Simulation summary

| crystal | space group | case | theory | result |
|---|---|---|---|---|
| Ti12CuZn3 | P4/mmm | - | r2SCAN | mass per unit volume 5.41 g/cm³ |
| Cd2FeIrO6 | P21/c | - | r²SCAN+U | NN Ir–O separation 1.93 Å; NN Fe–O separation 1.99 Å; NN Cd–O separation 2.23 Å |
| La2Ag2Si3 | Cmcm | - | r2SCAN | cell volume per atom 21 Å³/atom |
| Mn2CoPt8 | C2/m | - | r2SCAN | modulus of the Mn atomic spin moment with SO coupling 3.99 μB; modulus of the Co atomic spin moment with SO coupling 2.27 μB; total ms (with SOC) 2.99 μB per formula unit |
| Zr2NiZn3 | P63/mmc | - | r2SCAN | enthalpy of formation -0.4 eV per atom |
| SrY2Te4 | P2/m | - | r²SCAN+rVV10 | n-type DOS effective mass 0.60 m0; effective conduction band density of states (300 K) 1.2e+19 cm⁻³; spacing of the two lowest CBs 1.19 eV; mh* 0.49 m0; hole DOS effective mass 0.62 m0; valence band effective density of states Nv at 300 K 1.2e+19 cm⁻³ |
| PuCl6 | R-3 | - | r²SCAN+rVV10 | saturation magnetization 0.12 T |
| KLiInBr3 | P21/m | - | HSE06 | computed electronic band gap 3.8 eV |
| TlBeInF4 | P21/m | - | r2SCAN | distance to the convex hull 20 meV atom⁻¹; atomization energy per atom 4.28 eV per atom; mass per unit volume 5.76 g/cm³; E_form (SOC) -2.569 eV per atom |
| Cu5O4(PO4)2 | P21/c | - | r2SCAN | density of states at the Fermi level 0.13 per eV per atom |
| Sc2RhIr | P4/mmm | - | r2SCAN | real part ε1 of the complex permittivity for 633 nm light -8.4; imaginary permittivity ε″ at 633 nm 11 |
| Ba6BiSb2Br3 | C2/m | - | r²SCAN+rVV10 | zz component of the Bi electric-field-gradient tensor in its principal axis system 14.2 ×10²¹ V/m²; Bi-site field-gradient asymmetry parameter 0.02; size of the Bi NMR quadrupolar coupling CQ 145 MHz; position of the highest-frequency peak in the bismuth NQR spectrum 24.1 MHz; zz component of the Sb electric-field-gradient tensor in its principal axis system 6.04 ×10²¹ V/m²; Sb-site field-gradient asymmetry parameter 0.02 |
| LaMgAg2 | Amm2 | - | r2SCAN | average Bader volume of Mg 10.8 Å³; average Bader volume of La 24.7 Å³; average Bader volume of Ag 31.9 Å³ |
| Ti3RhIr2 | Cmmm | - | r2SCAN | density of states at the Fermi level 0.99 per eV per atom |
| Y6GeSe2S3 | C2/m | - | r2SCAN | enthalpy of formation -2.0 eV per atom |
| Ba3Ga2GeSi | Imm2 | - | r2SCAN | interband contribution to ε2 at 3 eV 13; interband contribution to ε2 at 5 eV 6.7 |
| Ta4MoMn | P4/mmm | - | r2SCAN | NN Ta–Mn separation 2.68 Å; NN Ta–Mo separation 2.75 Å |
| LaMgFe2Al7 | Pbam | - | r2SCAN | size of the Mg NMR quadrupolar coupling CQ 13.8 MHz; position of the highest-frequency peak in the magnesium NQR spectrum 4.10 MHz |
| Ba2ZnF6 | P21/c | - | r2SCAN | shear modulus of elasticity 17.4 GPa; Young's modulus (Y) 45.3 GPa; Poisson's ratio 0.30; mass per unit volume 4.91 g/cm³; B 34.7 GPa; AU 1.3 |
| Ti6RuAs2 | P-62m | 99Ru Mössbauer effect | r2SCAN | Ru Mössbauer shift δ (w.r.t. Ru metal) 0.42 mm/s; ruthenium nuclear quadrupole coupling e²Qq 1.06 mm/s; zz component of the Ru electric-field-gradient tensor in its principal axis system 13.6 ×10²¹ V/m²; Ru-site field-gradient asymmetry parameter 0.00 |
| Y5Mg4Hf | P4/mmm | - | r2SCAN | density of states at the Fermi level 0.83 per eV per atom |
| SrHgF6 | R-3m | - | r2SCAN | modulus of the Hg atomic spin moment with SO coupling 0.51 μB; modulus of the F atomic spin moment with SO coupling 0.20 μB |
| LaPd4Bi | F-43m | - | r2SCAN | interband contribution to ε2 at 0.5 eV 65; interband contribution to ε2 at 0.75 eV 23; interband contribution to ε2 at 1 eV 41; interband contribution to ε2 at 1.25 eV 32; interband contribution to ε2 at 1.5 eV 24; interband contribution to ε2 at 2 eV 20 |
| nickel gallium sulfide | P-3m1 | - | r²SCAN+rVV10 | distance to the convex hull 0.0 meV atom⁻¹; mass per unit volume 3.99 g/cm³ |